First-principles data

formula, space group, case, functional, remark, result
hexagonal I1 Nb1 P1, P-6m2, under 2 GPa pressure, LDA, -, density of states within about 0.2 eV of the Fermi level 0.536 states/eV per atom
trigonal Al2 As1 Ca1 Ga1, P3m1, "uniaxially strained by -3% along [0001], zero transverse strain", revTPSS, -, density of states within about 0.2 eV of the Fermi level 0.225 states/eV per atom
Fe3In2, R-3m, -, PBEsol, -, density of states within about 0.2 eV of the Fermi level 0.973 states/eV per atom; spin polarisation near the Fermi level -51.02 %; largest spin moment on one atom 2.173 μB
B2 CuSc, Pm-3m, -, PBEsol, -, "density of states within about 0.2 eV of the Fermi level 0.700 states/eV per atom; mean Fermi velocity 4.804 10⁵ m/s; Drude plasma energy (mean over directions) 5.076 eV; resistivity times mean free path, ρλ (mean over directions) 9.883 10⁻¹⁶ Ω m²"
monoclinic B1 Ga1 In2 Sb4, Pm, -, vdW-DF-cx, -, density of states within about 0.2 eV of the Fermi level 0.119 states/eV per atom
monoclinic Mo1 Si4 Ti2 Zr1, Pm, uniaxial strain ∥ [001]: -2%, PBE, doubtful: the cell may not be fully relaxed, "density of states within about 0.2 eV of the Fermi level 0.584 states/eV per atom; uniaxial stress, positive in tension -3.178 GPa"
orthorhombic Ge2 Ta1 Zr1, Pmmm, lattice parameters set to ZrTaSi2 values, PBE, -, density of states within about 0.2 eV of the Fermi level 0.499 states/eV per atom; shear modulus (Hill average) 70.66 GPa; Young's modulus (Hill average) 186.9 GPa; Poisson's ratio (Hill average) 0.322; longitudinal speed of sound in a polycrystal 5.136 km/s; transverse speed of sound in a polycrystal 2.629 km/s
WRu3, Pm-3m, -, r2SCAN+rVV10, -, density of states within about 0.2 eV of the Fermi level 0.842 states/eV per atom; mean Fermi velocity 5.149 10⁵ m/s; shear modulus (Hill average) 187.0 GPa; Young's modulus (Hill average) 474.6 GPa; elastic constant C11 502.9 GPa; elastic constant C12 261.4 GPa
trigonal Ag2 Al3, P-3m1, uniaxial strain ∥ [0001]: -4.5%, PBE, -, "density of states within about 0.2 eV of the Fermi level 0.365 states/eV per atom; energy relative to the unstrained cell 16.43 meV/atom; uniaxial stress, positive in tension -6.988 GPa"
orthorhombic Cl5 Hf2 Si1 Sr2, Immm, -, PBE, doubtful, density of states within about 0.2 eV of the Fermi level 0.237 states/eV per atom
monoclinic As2 Ba1 Ni2, C2/m, biaxially strained by -1% in the (001) plane, PBE, -, "density of states within about 0.2 eV of the Fermi level 0.729 states/eV per atom; energy relative to the unstrained cell 1.621 meV/atom; mean in-plane stress, positive in tension -1.248 GPa"
rhombohedral Al1 Cu4 Ni2 Pt1, R-3m, -, optB88-vdW, -, density of states within about 0.2 eV of the Fermi level 0.494 states/eV per atom